{"compound": "InGaZnO4 in a low-density amorphous state at 4.75 g/cm³", "system": "O vacancy (charge +1; the missing O was bonded to 2 In and 1 Ga; nearest metals Ga at 1.8 Å, In at 2.3 Å, In at 2.6 Å, Zn at 2.7 Å and Ga at 3.1 Å)", "method": "HSE06", "remark": "not checked against measurements; a learned potential made the glass", "ΔE vs. the mean of the q+1 and q−1 charge states (state q never stable if ΔE > 0) [eV]": 0.72}
{"compound": "W(110) (clean surface)", "system": "tetraisopropoxohafnium adsorbed on a full inhibitor layer of butanethiol (bound by BuSH → C4H9* + S* + ½ H2; 2.7 per nm²), less one molecule per cell,, 1.48 nm² surface unit cell", "method": "r2SCAN+rVV10", "remark": "not checked against measurements", "adsorption energy of the intact molecule, negative when bound [eV]": -2.14}
{"compound": "H-passivated Si(001)-(2×1) with rebonded SB step edges", "system": "reaction SiHCl3(g) + H* → SiHCl2* + HCl(g) (exchange with a surface group; the two bonds swap partners) at a surface Si atom that is rebonded to a step, surface cell area 4.73 nm²", "method": "transition-state theory on RPBE//r2SCAN+rVV10", "remark": "not checked against measurements", "log10(rate/s⁻¹) per free site from the gas at 1 Torr, 400 °C": -16.7, "log10(rate/s⁻¹) per free site from the gas at 1 Torr, 600 °C": -12.3, "log10(rate/s⁻¹) per free site from the gas at 1 Torr, 800 °C": -9.4, "log10(rate/s⁻¹) per free site from the gas at 1 Torr, 1000 °C": -7.5}
{"compound": "ligand redistribution MoOF4(g) + BH3(g) → MoH(O)F3(g) + BH2F(g)", "method": "PW6B95-D3(BJ)//ωB97X-D3(BJ)", "remark": "not checked against measurements", "ΔH_r(T = 298 K) [kJ/mol]": -42.1}
{"compound": "the gas-phase dissociative ionization e⁻ + AlMe2(NEtMe) → AlMe2 + NEtMe⁺ (rearranged) + 2 e⁻", "method": "CCSD(T)//ωB97X-D3(BJ)", "remark": "not checked against measurements", "thermochemical reaction threshold ΔE(0 K) [eV]": 9.35}
{"compound": "(113) twin boundary of TiSi2 in its C54 structure", "system": "with a the shortest axis and c the longest", "method": "r²SCAN", "radius of the largest empty sphere, measured to the nearest atom center [angstrom]": 2.13}
{"compound": "the aqueous equilibrium [Zn(H2O)6]²⁺ + CHO2⁻ ⇌ [Zn(CHO2)(H2O)5]⁺ + H2O", "system": "ligand, in any protonation state: formate", "method": "LC-ωPBE-D3(BJ)/SMD//B3LYP-D4 with no outer waters", "remark": "the same calculation in ωB97M-V/SMD missed its lab check; the method's mean absolute error on like measurements is 8.8 log units", "common logarithm of the equilibrium binding constant at 25 °C": 5.7}
{"compound": "single Cu adatom on Cu(100) with 25% of the surface-layer atoms replaced by Ti", "method": "PBEsol", "remark": "the same calculation in r2SCAN+rVV10 missed its lab check on metal adatoms; the added element's arrangement is assumed", "energy of adsorption from the free atom (negative for stable adsorption) [eV]": -3.606}
{"compound": "reaction Cu(P(CH3)3)(acac)(g) + 3 Al(CH3)3(g) → CuAl2(s) + Al(acac)(CH3)2(g) + P(CH3)3(g) + 7/3 CH3CCH(g) + 35/6 H2(g)", "system": "acac: acetylacetonate", "method": "rev-vdW-DF2", "remark": "this method missed its lab check, putting depositions too far uphill", "electronic energy change of the reaction, ΔE [eV]": 3.77, "free energy change of the reaction at 200 °C, 1 bar of each gas [eV]": -0.18, "free energy change of the reaction at 300 °C, 1 bar of each gas [eV]": -0.80, "free energy change of the reaction at 400 °C, 1 bar of each gas [eV]": -1.43}
{"compound": "hafnium zirconium oxide HfZrO4", "space_group": "#2", "system": "boron on the hafnium site, atomically ordered alloy", "method": "DD-RSH-CAM", "remark": "this method missed its lab check", "most positive thermodynamically stable charge state [e]": 3, "lowest stable defect charge state [e]": -1}
{"compound": "N2H4 adsorbate on TiN(111) with a mixed O/O-H termination (2:1) that completely fills the next-layer N sites", "system": "coverage 1.08 × 10¹⁴ cm⁻², molecular state", "method": "r2SCAN+rVV10", "remark": "not checked against measurements; an idealized termination; at best metastable, as a reacted form is lower in r2SCAN+rVV10", "adsorption energy, negative when adsorption is favourable [eV]": -0.89}
{"compound": "Si vacancy close to the SiO2/4H-SiC interface, SiO2 covering both polar faces of the 4H-SiC", "system": "3.2 Å into 4H-SiC from interface 1 (Si face, (0001), 4H-SiC/SiO2), site bonded to 4 C", "method": "HSE06", "remark": "one site in one model; the defect moves or rebonds away from this site; this method missed its lab check; includes rebonding", "1D configuration coordinate offset ΔQ, charge states +1/-1 [amu^½ Å]": 10.1}
{"compound": "fluorinated β-Ga2O3(010), with 11.6 F per nm²", "system": "ligand transfer F* + SnCl4 → Cl* + SnFCl3, which hands Cl to a top Ga atom (originally bonded to 3 F and 2 O), 1.37 nm² cell", "method": "r2SCAN+rVV10", "remark": "this method missed its lab check on barriers; a higher saddle may lie on the way; a lower path may exist; the barrier may be largely the molecule's release from another site; the surface is metastable, as it has a lower form", "energy barrier from the adsorbed state [eV]": 0.62, "relative energy of the transition state, with the separated reactants as zero [eV]": -0.83, "reverse barrier from the adsorbed products [eV]": 0.76, "max_(i<j) (E_j − E_i) along the reaction path, including desorption [eV]": 1.53}
{"compound": "nickel silicide NiSi", "space_group": "#62", "system": "gold on the nickel site", "method": "r²SCAN", "remark": "not checked against measurements", "solution energy of Au relative to bulk Au and bulk Ni [eV]": 1.85}
{"compound": "the gas-phase dissociative ionization e⁻ + YI → Y + I⁺ + 2 e⁻", "method": "B2GP-PLYP-D3(BJ)//ωB97X-D3(BJ)", "remark": "not checked against measurements; includes a large, rough spin-orbit shift; an atom's spin-orbit lowering may be too small", "thermochemical reaction threshold ΔE(0 K) [eV]": 14.13}
{"compound": "Al3Ti", "space_group": "I4/mmm", "system": "Al on Ti's site paired with one Ti vacancy, D022 structure", "method": "r2SCAN + transition-state theory with r2SCAN vibrations", "remark": "this method missed its lab check on diffusion in compounds", "log10 of the basal-plane defect diffusion coefficient in cm²/s at 300 °C": -29.9}
{"compound": "fluorinated α-Al2O3(0001), with 15.3 F per nm²", "system": "ligand transfer F* + Hacac → acac* + HF, which hands acac to a top Al atom (originally bonded to 3 O and 3 F), 1.37 nm² cell", "method": "r2SCAN+rVV10", "remark": "a surface atom is also pulled from its site; the product has a lower form", "d(O–Al) of the new bond in the product [angstrom]": 1.91}
{"compound": "OH-covered wurtzite CoO(0001) (5.7 bridging OH/nm²) as a model for the native oxide on Co", "system": "HfCl4 adsorbed on a full inhibitor layer of acetylacetone (enol) (bound by Hacac + OH* → C5H7O2* + H2O; 2.8 per nm²), 1.40 nm² surface unit cell", "method": "r2SCAN+rVV10", "minimum Cl(molecule)–Co(surface) distance [angstrom]": 2.34, "minimum Hf(molecule)–O(surface) distance [angstrom]": 2.05, "Hf height of the precursor above the pristine layer's top heavy atom [angstrom]": -1.6, "total Bader charge of the adsorbed molecule [e]": -0.17}
{"compound": "Nb", "space_group": "#229", "system": "0° (screw) 1/2⟨111⟩ dislocation, b = 1/2⟨111⟩, line direction ⟨111⟩, dislocation dipole array with core separation 24 Å", "method": "PBEsol", "remark": "not checked against measurements", "minimum relative change in atomic Voronoi volume at the dislocation core, relative to bulk [%]": -0.4, "maximum Voronoi volumetric strain of an atom in the core, relative to bulk [%]": 2.8}
{"compound": "CsCl-type OsAl(110) with surface roughness modeled by 0.5 monolayer of host atoms added at random lattice positions", "system": "averaged over 2 configurations, surface cell area 102 Å²", "method": "PBEsol with spin–orbit coupling + Boltzmann transport", "remark": "the same calculation in r2SCAN missed its lab check on pure metals; the bare face reconstructs in this cell", "diffuse scattering fraction 1 - p (0 for specular scattering)": 0.728, "dρ/d(1/t) per surface in the thick-film limit, averaged over transport directions [μΩ cm nm]": 8.46, "surface-scattering contribution to the resistivity–thickness product per surface, thick-film limit, current along [001] [μΩ cm nm]": 6.89, "surface-scattering contribution to the resistivity–thickness product per surface, thick-film limit, current along [1-10] [μΩ cm nm]": 10.03}
{"compound": "dissociative ionization of gas-phase NbF2 by electron impact to give NbF⁺ + F + 2e⁻", "method": "CCSD(T)//ωB97X-D3(BJ)", "remark": "not checked against measurements", "thermochemical reaction threshold ΔE(0 K) [eV]": 14.11}
{"compound": "gaseous MoF4Cl2", "system": "name: dichlorotetrafluoromolybdenum", "method": "CCSD(T)//ωB97X-D3(BJ)", "remark": "not checked against measurements", "vertical ionisation energy (VIE) [eV]": 12.33, "adiabatic ionization energy [eV]": 11.00}
{"compound": "Al(CH3)2Br* → Al(CH3)Br* + CH3* on Al-terminated γ-TiAl(110)", "method": "r2SCAN+rVV10//rev-vdW-DF2", "remark": "this method puts whole depositions too far uphill; the slab's lower magnetic state isn't used", "energy change of the surface reaction, each species adsorbed on its own [eV]": 0.07}
{"compound": "C at the coincidence interface of Rh(111) with two sheets of graphene", "system": "one solute atom per 0.81 nm², matched at 13:16 surface cells, rotated by 13.9°, graphene strained by -1.6% and -1.6%", "method": "RPBE+D4", "remark": "the same calculation in r2SCAN missed its lab check; an idealized interface, with no sites tried inside the graphene", "per-solute change in Griffith work of fracture with the solute retained on the graphene surface (Rice-Wang theory, negative if embrittling) [eV]": 5.59}
{"compound": "the reaction Co(PF3)3* → Co(PF3)2* + PF3* on Al/Co-terminated CoAl(110)", "method": "rev-vdW-DF2", "remark": "this method missed its lab check; the program warned about an electronic state; the barrier may be far too high, as the path may not begin at the reactant's lowest pose; only an estimate, as no saddle converged", "forward barrier E_a,fwd, referenced to the adsorbed reactant [eV]": 0.36}
{"compound": "atomic H adsorbed on Si-terminated CoSi2(111) precovered with 4.0 (Cp) per nm²", "system": "1.49 nm² surface supercell", "method": "rev-vdW-DF2", "net atoms-in-molecules (AIM) charge of the adsorbate [e]": -0.29, "ΔΦ_ads [eV]": 0.00, "harmonic ν_max of the adsorbate [1/cm]": 1893}
{"compound": "freestanding (-111)-oriented monoclinic HfO2 (P21/c) thin film with a thickness of 6 cation layers", "system": "1 Hf of the second cation layer replaced by Ca, with 1 O vacancy, per 44 Å² cell, no adsorbates", "method": "r2SCAN on r2SCAN+rVV10 geometries", "remark": "not checked against measurements", "solution energy (taking up rock-salt CaO and giving off monoclinic HfO2) [eV per Ca]": 1.247, "E_vac offset change vs. undoped film (dopant-side face − far face) [eV]": -0.41}
{"compound": "Mo(110), with half a layer of O in threefold hollows (2×1)", "system": "Cl atom (bonded to 3 Mo of the surface) of reacted MoOCl4 (split into Cl3MoO (on Mo and O) and Cl (on Mo)), coverage 0.89 per nm²", "method": "PBEsol ΔSCF on r2SCAN+rVV10 geometries", "remark": "not checked against measurements; other products may be lower", "ΔE_B(Cl 2p3/2) relative to Mo-bonded Cl in MoOCl4 gas with the surface's pre-adsorption work function added [eV]": -1.65}
{"compound": "Ru(0001) (clean surface)", "system": "reaction Ta(NtBu)(NMe2)3 → Ta(NtBu)(NMe2)2* + NMe2* (Ta(NtBu)(NMe2)3 = (tert-butylimido)tris(dimethylamido)tantalum) at a full inhibitor layer of aniline (bound by aniline → C6H6N* + ½ H2; 1.9 per nm²), less one molecule per cell,, A = 1.57 nm², P = 10 Pa", "method": "transition-state theory on r2SCAN+rVV10", "remark": "not checked against measurements; the product can fall back, so it assumes a further step that takes 1 s; with estimated vibrations", "log10 of the site-normalized net reaction rate in s⁻¹ at 150 °C, with competing channels neglected": -9.6, "log10 of the site-normalized net reaction rate in s⁻¹ at 250 °C, with competing channels neglected": -7.6, "log10 of the site-normalized net reaction rate in s⁻¹ at 350 °C, with competing channels neglected": -6.2}
{"compound": "gaseous AsH2(CF3)", "system": "name: (trifluoromethyl)arsine", "method": "ωB97M-V without VV10//ωB97X-D3(BJ)", "μ [D]": 2.07}
{"compound": "hydroxylated monoclinic HfO2(-111) surface (2.3 terminal OH/nm², 2.3 bridging OH/nm²)", "system": "O atom (bonded to C and Si, and to Hf of the surface) of intact adsorbed SiMe3(OMe), adsorbed at a surface density of 0.76 × 10¹⁴ per cm²", "method": "PBEsol ΔSCF on r2SCAN+rVV10 geometries", "remark": "not checked against measurements; at best metastable, as a reacted form is lower", "core-level O 1s binding-energy shift (relative to O bonded to C and Si in gaseous SiMe3(OMe)) [eV]": 0.47}
{"compound": "wurtzite GaN with Sc on 50% of the cation sites", "system": "(0001) film at -1% biaxial strain, one quasi-random Ga24Sc24N48 cell", "method": "PBEsol", "remark": "the same calculation in r2SCAN+rVV10 missed its lab check", "ε∞ (E ⊥ c)": 6.35, "electronic contribution-only relative permittivity ε_∞,33, 3 ∥ c": 6.65}